## Pb2Cs2Cl3Br3 (P-4m2)
PET-OMAD-S (machine-learned potential) results
energy relative to the Pmmm ordering: 6.799 meV/atom

## CsGeI2Br (Fmmm)
SCAN results
remark: doubtful: it includes the strain energy of another functional's geometry
energy relative to the Pmmm ordering: 11.15 meV/atom

## Ti5Hf3N8 (P4mm)
r2SCAN results
remark: doubtful: it includes the strain energy of another functional's geometry
energy relative to the Pmmm ordering: -3.979 meV/atom

## AlIn2ScN4 (Fmmm)
PBE0 results
remark: doubtful: it includes the strain energy of another functional's geometry
energy relative to the Pmmm ordering: -30.65 meV/atom

## InSc3N4 (C2/c)
SevenNet-l3i5 (machine-learned potential) results
energy relative to the Pmmm ordering: -6.663 meV/atom

## CdMg3F8 (P2/m)
PBE results
energy relative to the Pmmm ordering: -12.24 meV/atom

## PdPtFe2 (I4/mmm)
WC results
remark: doubtful: it includes the strain energy of another functional's geometry
energy relative to the Pmmm ordering: 0.330 meV/atom

## Sc3GaN4 (C2/c)
PW91 results
remark: doubtful: it includes the strain energy of another functional's geometry
energy relative to the Pmmm ordering: 3.010 meV/atom

## Ti2CdSi (P4/mmm)
PET-OMAD-S (machine-learned potential) results
energy relative to the Pmmm ordering: 26.36 meV/atom

## Ti2CdPb (I4/mmm)
SCAN results
remark: doubtful: it includes the strain energy of another functional's geometry
energy relative to the Pmmm ordering: -19.62 meV/atom

## CdCsI2Br (Pmm2)
MACE-MPA-0 (machine-learned potential) results
energy relative to the Pmmm ordering: -2.540 meV/atom

## Pb3SnSSe2Te (Pmm2)
PBE results
remark: doubtful: it includes the strain energy of another functional's geometry
energy relative to the Pmmm ordering: 5.742 meV/atom

## Al3MgB8 (C2/m)
PBEsol results
energy relative to the Pmmm ordering: 4.073 meV/atom

## IrNi2Cu (P4/mmm)
MACE-MPA-0 (machine-learned potential) results
energy relative to the Pmmm ordering: 49.12 meV/atom

## GeHf3O8 (Amm2)
PW91 results
remark: doubtful: it includes the strain energy of another functional's geometry
energy relative to the Pmmm ordering: 0.274 meV/atom

## Ca6As2Cl3Br3 (P4mm)
PBEsol results
energy relative to the Pmmm ordering: -2.555 meV/atom

## Rb3NaH4 (C2)
revPBE+D3 results
remark: doubtful: it includes the strain energy of another functional's geometry
energy relative to the Pmmm ordering: -6.365 meV/atom